First-principles data

Task: estimate the B2GP-PLYP-D3(BJ)//ωB97X-D3(BJ) result for the gas-phase dissociative electron attachment e⁻ + GeMe2Br → GeMeBr⁻ + CH3 (remark: not checked against measurements).
Answer: 0 K thermochemical threshold energy 0.61 eV

Task: estimate the r²SCAN ΔSCF on r²SCAN+rVV10 geometries result for a C atom (in C3H8AlO2; bonded to H, O and 2 C) of the adsorbed product of the step O-AlMe(OiPr)* + H2O → O-Al(OH)(OiPr)* + CH4 (earlier: AlMe2(OiPr) monomer binds at O-H and loses Me as CH4) on α-cristobalite SiO2(101) with 4.9 single silanols per nm² (coverage 0.61 per nm²) (remark: its lab check passed, but had no case like this; the product may have lower forms).
Answer: binding energy E_b of the carbon 1s level with respect to the vacuum level of the surface without adsorbates (calibrated to one measured line) 291.72 eV

Task: estimate the ωB97X-D3(BJ) result for gaseous MoH2⁺ (sextet, rearranged, cation of: molybdenum dihydride).
Answer: shortest d(Mo–H) 2.133 Å and ∠H–Mo–H 21 °

Q: What does r²SCAN+rVV10 on r²SCAN geometries give for an excess Mo atom in non-crystalline GeSe2 (q = 0, cell-to-cell mean) (remark: not checked against measurements; a learned potential made the glass; an electronic state is unsure; the guest binds to a flaw of the glass in some cells; a lower path may be missing; a saddle is unconfirmed)?
A: The barrier for 10 Å migration out of its deepest site is 3.32 eV.

Task: estimate the DFT (PBEsol) result for the band of the bend of OH bonded to Hf (mixed with the bend of OH bonded to two Hf; the higher in wavenumber of 2 such; one mode per cell) on amorphous HfO2 with 6.7 OH per nm² (1.2 nm² cell) (remark: not checked against measurements; one small patch, and a learned potential made the glass).
Answer: per-cell infrared absorption intensity for light polarized normal to the surface 9.7 km/mol

Q: What does rev-vdW-DF2 give for BrF3 adsorbed on bare Cu(111) (coverage 1.14 per nm², reacted: split into Br (on Cu) and 3 × F (on Cu), 3 Br-F bonds opened) (remark: the same calculation in r2SCAN+rVV10 missed its lab check)?
A: The energy change on reactive adsorption of the gas-phase molecule (negative if exothermic) is -7.04 eV.

Q: What does PBE0-D3(BJ)/SMD//B3LYP-D4 give for the aqueous cleavage of the In-O bond of In(OH)2(H2O)-OSn(OH)3 (a cluster model of an oxide of In, Ga, Zn or Sn, such as IGZO or ITO) by H3PO4 (1 M etchant, 3 more waters treated explicitly, bond from the metal to the incoming group forms first) (remark: this method missed its lab check; the metal has fewer neighbors than in many solids, so may react far more easily than its film; the metal may hold too few waters; ωB97M-V's barriers on metals are below measured ones; forms with a further bridge, which can be much lower, were left out)?
A: The ΔG‡(25 °C, largest rise from reactants or any earlier minimum) is 36.3 kJ mol⁻¹ and the log10 of the pseudo-first-order Eyring rate constant per bond in s⁻¹ at 25 °C and 1 mol/L etchant is 6.4.

Q: What does detailed balance with unit sticking on rev-vdW-DF2 give for TiF4 adsorbate on Al3Ti(110), Al-terminated (remark: this method missed its lab check on binding energies)?
A: The common logarithm of the desorption rate coefficient k_des in s⁻¹ at 200 °C is -6.6, the common logarithm of the desorption rate coefficient k_des in s⁻¹ at 300 °C is -2.4 and the common logarithm of the desorption rate coefficient k_des in s⁻¹ at 400 °C is 0.5.

Task: estimate the rev-vdW-DF2//r²SCAN+rVV10 result for the reaction [C4H9S]* + GaMe3 → Me* + [C4H9S]GaMe2 (GaMe3 = trimethylgallium) at a full inhibitor layer of butanethiol (bound by BuSH → C4H9S* + ½ H2; 5.9 per nm²), less one molecule per cell, on Mo(110) (clean surface) (1.54 nm² of surface per supercell) (remark: not checked against measurements; from a constrained structure, not a true saddle; the top may be a constrained point on the way into the layer).
Answer: transition-state energy relative to the separated reactants 0.97 eV and barrier height measured from the adsorbed state 1.33 eV

Q: What does LAK on r²SCAN geometries give for an In atom (bonded to 6 O at 2.08 to 2.43 Å) in amorphous In-Zn oxide (In:Zn = 1:3) (defect-free, quenched sample 3) (remark: such values missed their lab check, which had only other elements; a learned potential made the glass)?
A: The quadrupole coupling constant C_Q of ¹¹⁵In is 282 MHz.

Q: What does HSE06 hybrid DFT give for the tetragonal polymorph (P42/nmc) of ZrO2 alloyed with silicon on 12.5% of the metal sites with the solute atoms clustered next to one another (supercell of Zr28Si4O64, σ_ij = 0 for all components) (remark: not checked against measurements; the tetragonal cell is distorted, and is tetragonal only on average)?
A: The computed VBM–CBM gap (counting any defect levels) is 5.42 eV.

Q: What does transition-state theory on optB88-vdW//r²SCAN+rVV10 (no better than guessing on published processes) give for the initial uptake of (benzene)(1,3-cyclohexadiene)ruthenium after the inhibitor butanethiol (100 Pa; a full layer wherever it stays) on clean TiN(100) vs. a-SiO2 with 4.1 OH/nm² (under 10 Pa of precursor) (remark: r2SCAN+rVV10 missed its lab check on sticking probabilities; first steps on ideal surfaces, not a film's selectivity; one patch of a glass that a learned potential made; the limits are for a further step that takes 1 s or no time; the slab has a lower form; this approach missed its lab check on selectivity; uptake on SiO2 may be too low; uptake on TiN(100) may be too low)?
A: The lower end of the estimated range of log10 of the TiN(100) versus SiO2 uptake-rate ratio at 150 °C is -66.5, the lower end of the estimated range of log10 of the TiN(100) versus SiO2 uptake-rate ratio at 250 °C is -54.1, the lower end of the estimated range of log10 of the TiN(100) versus SiO2 uptake-rate ratio at 350 °C is -45.4, the log10 of the TiN(100)/SiO2 uptake rate ratio, upper limit, at 150 °C is -65.4, the log10 of the TiN(100)/SiO2 uptake rate ratio, upper limit, at 250 °C is -50.2 and the log10 of the TiN(100)/SiO2 uptake rate ratio, upper limit, at 350 °C is -39.9.

Task: estimate the RPBE//r²SCAN+rVV10 result for the reaction Sn (adatom) + Al (top layer) → Sn (top layer) + Al (adatom) (an adatom's exchange into the top layer) on bare AlAs(110) surface (slab model with a 1.36 nm² lateral cell) (remark: not checked against measurements).
Answer: E_rxn 0.63 eV

Q: What does r²SCAN+rVV10 give for the etch step *GeF + *O + HF(g) + H2O(g) → *GeF-F + *O-H + H2O(g) (HF splitting its H-F bond over GeF and O, with H2O as the proton's relay) on GeO2(110) (rutile, fluorinated, terminal F: 5.6 nm⁻², bridging F: 5.6 nm⁻²) (periodic surface cell, 1.07 nm² in area) (remark: sensitive to the slab's thickness)?
A: The zero-point correction to the co-adsorption energy of both molecules before reaction is 0.17 eV.

Task: estimate the HSE06 hybrid DFT result for a-In-Zn-O (In:Zn = 1:5) containing an H_i defect (average of 4 sites, each surrounded by 1 In + 1 Zn) (remark: a learned potential made the glass; probably too shallow; leaves out levels buried in the valence band).
Answer: Kohn-Sham eigenvalue of the occupied H state minus E_CBM (q = -1) -1.57 eV

Task: estimate the RPBE + transition-state theory with r²SCAN vibrations result for the Cu vacancy on Al/Cu-terminated D513 Cu2Al3(10-10) (bulk-terminated, minimum-surface-energy termination) (remark: the same calculation in r2SCAN missed its lab check on pure metals' adatoms; its lowest form is Cu vacancy plus Al on Cu's site plus Cu on Al's site; this ideal face wouldn't be stable in equilibrium).
Answer: log10 of the defect diffusion coefficient along [010] in cm²/s at 300 °C -12.5

Task: estimate the r²SCAN-D4//ωB97X-D3(BJ) result for the gas-phase dissociative electron attachment e⁻ + AsH2(iPr) → AsH(iPr)⁻ + H (remark: not checked against measurements).
Answer: 0 K thermochemical threshold energy 2.04 eV

Q: What does optB86b-vdW give for a 5-layer stack of MoS2 in AbA CaC BcB CaC AbA stacking (site order: bottom to top, uppercase = anion) (remark: not checked against measurements)?
A: The interlayer distance between the facing atomic planes of layers 1 and 2 from the bottom is 3.035 Å, the interlayer distance between the facing atomic planes of layers 2 and 3 from the bottom is 3.035 Å, the interlayer distance between the facing atomic planes of layers 3 and 4 from the bottom is 3.035 Å and the interlayer distance between the facing atomic planes of layers 4 and 5 from the bottom is 3.035 Å.

Task: estimate the rev-vdW-DF2 result for Cp adsorbed on Al/Co-terminated CoAl(110).
Answer: net atoms-in-molecules (AIM) charge of the adsorbate -1.02 e, Δφ on adsorption at 0.91 nm² per adsorbate -0.74 eV and highest-frequency harmonic mode of the adsorbate 3079 1/cm

Task: estimate the r²SCAN + Boltzmann transport with a constant mean free path result for HfIr3B4 [P6_3/m, hexagonal] (r2SCAN-relaxed structure) (remark: this method missed its lab check; so anisotropic that a polycrystal's value can lie far from the mean).
Answer: weak-field ordinary Hall coefficient at 295 K with the magnetic field along the a axis -6.98 ×10⁻¹⁰ m³/C, normal Hall coefficient at 295 K in a weak magnetic field parallel to c (negative for n-type conduction) 0.357 ×10⁻¹⁰ m³/C and orientationally averaged weak-field ordinary Hall coefficient at 295 K -4.54 ×10⁻¹⁰ m³/C

Task: estimate the r2SCAN meta-GGA result for interstitial C near the interfaces of SiO2 on 4H-SiC(0001) and (000-1) (6.1 Å into the 4H-SiC from interface 2, the C face, (000-1), of 4H-SiC against SiO2, bonded to 1 C + 2 Si at charge +2, bonded to 4 Si at charge -2, Fermi level at the VBM of 4H-SiC, against graphite) (remark: one site in one model; a lower state of another sort isn't counted; the defect moves or rebonds away from this site; not checked against measurements).
Answer: formation energy (q = -1) 8.51 eV

Task: estimate the optB88-vdW//r²SCAN+rVV10 result for the reaction O-H* + Hf(NMe2)4 → O-Hf(NMe2)3* + HNMe2 (Hf(NMe2)4 = tetrakis(dimethylamido)hafnium) at a full inhibitor layer of (dimethylamino)trimethylsilane (bound by SiMe3(NMe2) + H* → SiC3H9* + C2H7N; 2.5 per nm²) on disordered RuO2 layer on Ru(0001), with 3.8 OH per nm² (a model of ruthenium's native oxide) (1.57 nm² of surface per supercell) (remark: not checked against measurements; a surface atom is drawn up, over an unknown barrier; its electronic state is in doubt; one patch of a glass that a learned potential made; the separated products may be too high).
Answer: ΔE, separated reactants → separated products -0.25 eV

Task: estimate the r2SCAN meta-GGA result for Sb_i migration in 4H-silicon carbide (path: the lowest for long-range travel within one plane, charge +3) (remark: a rival form or path lies close; not checked against measurements).
Answer: migration barrier at a hydrostatic volumetric strain of -1.5% 3.972 eV, migration barrier at a hydrostatic volumetric strain of +1.5% 3.884 eV, E_m at -2% biaxial (001) in-plane strain 4.093 eV, E_m at +2% biaxial (001) in-plane strain 3.666 eV, migration energy at -1% strain under uniaxial stress along [100], most favorable orientation 3.880 eV and migration energy at +1% strain under uniaxial stress along [100], most favorable orientation 3.832 eV

Task: estimate the HSE06 (partly with r²SCAN force constants) + T-matrix and Boltzmann transport result for yttrium at the silicon position in zinc-blende GeSi [F-43m, cubic] (ordered supercell, defect charge +1, Y displaced from the lattice site after relaxation, excluding scattering by free carriers) (remark: the same calculation in r2SCAN missed its lab check on dopants that give free carriers; rough, as its electronic state depends on the k-points; the real, disordered material conducts heat much less well).
Answer: number density of defects degrading the 300 K lattice thermal conductivity by 10% 9.4e+17 per cm³ and number density of defects degrading the 300 K lattice thermal conductivity by 50% 1.5e+19 per cm³